DFT results

| crystal | system | method | remark | result |
|---|---|---|---|---|
| bare Ru(0001) | reaction CCTBA → C12H9Co2O6* + H* (by C-H scission; CCTBA = dicobalt hexacarbonyl tert-butylacetylene) at a full inhibitor layer of butanethiol (bound by BuSH → C4H9S* + ½ H2; 5.7 per nm²), less one molecule per cell,, 1.57 nm² cell | rev-vdW-DF2//r2SCAN+rVV10 | not checked against measurements | reaction energy before product desorption, relative to the separated reactants 1.89 eV |
| a-HfO2 (6.7 OH/nm²) | reaction Si2H6 → SiH3* + SiH3*, slab cell with a surface area of 1.19 nm² | rev-vdW-DF2//r2SCAN+rVV10 | not checked against measurements; one patch of a glass that a learned potential made; other bonds change too | reaction energy before product desorption, relative to the separated reactants -0.38 eV |
| Si0.5Ge0.5(100)-(2×1), with one H on each dimer atom | reaction Ge-H* + MoF6 → Ge-F* + MoHF5, 1.22 nm² cell | r2SCAN+rVV10 | not checked against measurements; one random arrangement of the alloy | reaction energy before product desorption, relative to the separated reactants 0.13 eV; overall reaction energy, separated reactants to separated products 0.94 eV; product desorption energy 0.81 eV |
| bare TiN(100) | reaction InMe3 → InMe2* + Me* (InMe3 = trimethylindium) at a full inhibitor layer of aniline (bound by aniline → C6H6N* + ½ H2; 4.5 per nm²), less one molecule per cell,, 1.78 nm² cell | optB88-vdW//r2SCAN+rVV10 | not checked against measurements | reaction energy before product desorption, relative to the separated reactants -0.25 eV |
| amorphous WO3 with 4.1 × 10¹⁴ OH/cm² (model of W native oxide) | reaction O-H* + MoCl5 → O-MoCl4* + HCl at a full inhibitor layer of acetic acid (bound by AcOH + OH* → C2H3O2* + H2O; 3.4 per nm²), less one molecule per cell,, slab cell with a surface area of 1.46 nm² | r2SCAN+rVV10 | not checked against measurements; a product has no bond to the surface, and might desorb; may be too low, as electrons probably enter the slab's coarsely sampled conduction band; one patch of a glass that a learned potential made | overall reaction energy, separated reactants to separated products 0.46 eV |
| a-Si3N4 (F: 4.3 nm⁻², NH: 4.3 nm⁻²) | reaction Mo(PhEt)2 → Mo(PhEt)* + PhEt (Mo(PhEt)2 = bis(ethylbenzene)molybdenum), slab cell with a surface area of 1.16 nm² | optB88-vdW//r2SCAN+rVV10 | not checked against measurements; a structure isn't fully relaxed; its edge-sharing tetrahedra may be unusually reactive; one patch of a glass that a learned potential made; the slab has a lower form | overall reaction energy, separated reactants to separated products 0.94 eV |
| amorphous MoO3 with 4.1 OH per nm² (a model of molybdenum's native oxide), carrying the product of O-H* + Mo(NMe2)4 → O-Mo(NMe2)3* + HNMe2 | reaction Mo(NMe2)3* + H2 → MoH(NMe2)2* + HNMe2, slab cell with a surface area of 1.46 nm² | HSE06-D3(BJ)//r2SCAN+rVV10 | not checked against measurements; a structure isn't fully relaxed; its electronic state is in doubt; one patch of a glass that a learned potential made; the precursor's own reaction is doubtful | overall reaction energy, separated reactants to separated products 0.42 eV; product desorption energy 0.73 eV |
| a-SiO2 (4.1 OH/nm²) | reaction [C6H5O3P]H* + HfCl4 → [C6H5O3P]HfCl3* + HCl at a full inhibitor layer of phenylphosphonic acid (bound by PhPO3H2 + OH* → PC6H6O3* + H2O; 3.4 per nm²), less one molecule per cell,, slab cell with a surface area of 1.45 nm² | ωB97M-V//r2SCAN+rVV10 | not checked against measurements; one patch of a glass that a learned potential made; the slab has a lower form | overall reaction energy, separated reactants to separated products -1.42 eV |
| clean Cu(111) | reaction HfCp(NMe2)3 → C11H22HfN3* + H* (by C-H scission; HfCp(NMe2)3 = (cyclopentadienyl)tris(dimethylamido)hafnium) at a full inhibitor layer of butanoic acid (bound by nPrCOOH → C4H7O2* + ½ H2; 6.1 per nm²), less one molecule per cell,, slab cell with a surface area of 1.48 nm² | rev-vdW-DF2//r2SCAN+rVV10 | not checked against measurements; a product has no bond to the surface, and might desorb; the inhibitors move aside, over an unknown barrier | reaction energy before product desorption, relative to the separated reactants 1.03 eV |
| Si(100)-(2×1), with one H on each dimer atom, carrying the product of Mo(MeCp)(CO)2(NO) → Mo(MeCp)(CO)(NO)* + CO | reaction MoH(MeCp)(CO)(NO)* + H2 → MoH2(CO)(NO)* + MeCpH, 1.18 nm² cell | optB88-vdW//r2SCAN+rVV10 | not checked against measurements | overall reaction energy, separated reactants to separated products 3.12 eV; overall reaction energy, separated reactants to separated products (annealed surface) 2.38 eV |
| clean W(110) | reaction TaCl5 → TaCl4* + Cl* at a full inhibitor layer of aniline (bound by aniline → C6H6N* + ½ H2; 2.7 per nm²), slab cell with a surface area of 1.48 nm² | rev-vdW-DF2//r2SCAN+rVV10 | not checked against measurements | reaction energy before product desorption, relative to the separated reactants -1.10 eV |
| bare Mo(110) | reaction MoO2Cl2 → MoOCl2* + O* at a full inhibitor layer of CF3C2H4SH (bound by CF3C2H4SH → C3H4SF3* + ½ H2; 5.9 per nm²), less one molecule per cell,, 1.54 nm² cell | r2SCAN+rVV10 | not checked against measurements; other bonds change too; the inhibitors move aside, over an unknown barrier; the reference layer relaxed to a lower form | reaction energy before product desorption, relative to the separated reactants -3.64 eV |
| clean c-TaN(100), distorted | reaction RuCpEt(CO)2 → RuC9H10O2* (in which its C bonds to the surface's N; RuCpEt(CO)2 = dicarbonyl(cyclopentadienyl)(ethyl)ruthenium), slab cell with a surface area of 1.54 nm² | optB88-vdW//r2SCAN+rVV10 | not checked against measurements; a structure isn't fully relaxed; its electronic state is in doubt; the ideal slab's distortion is peculiar to this cell | reaction energy from the separated reactants to the adsorbed products, with the surface annealed -2.50 eV |
| amorphous Al2O3 with 7.2 OH per nm² | reaction O-H* + SiMe2(NMe2)2 → O-SiMe2(NMe2)* + HNMe2 (SiMe2(NMe2)2 = bis(dimethylamino)dimethylsilane), 1.11 nm² cell | optB88-vdW//r2SCAN+rVV10 | not checked against measurements; one patch of a glass that a learned potential made; the slab has a lower form | reaction energy before product desorption, relative to the separated reactants -1.62 eV; product desorption energy 0.53 eV |
| model ruthenium native oxide, disordered RuO2 on Ru(0001), OH density 3.8 per nm² | reaction Ru(EtCp)2 → C14H17Ru* + H* (by C-H scission, and then H2O leaves to the gas; Ru(EtCp)2 = bis(ethylcyclopentadienyl)ruthenium) at a full inhibitor layer of pyridine (bound by pyridine → pyridine*; 1.9 per nm²), less one molecule per cell,, slab cell with a surface area of 1.57 nm² | rev-vdW-DF2//r2SCAN+rVV10 | not checked against measurements; its electronic state is in doubt; one patch of a glass that a learned potential made | reaction energy before product desorption, relative to the separated reactants -0.53 eV; overall reaction energy, separated reactants to separated products 0.35 eV |
| Ge(100)-(2×1), with one H on each dimer atom | reaction Ge-H* + PH2(tBu) → Ge-tBu* + PH3 (PH2(tBu) = (tert-butyl)phosphine), 1.28 nm² cell | ωB97M-V//r2SCAN+rVV10 | not checked against measurements | overall reaction energy, separated reactants to separated products -0.40 eV |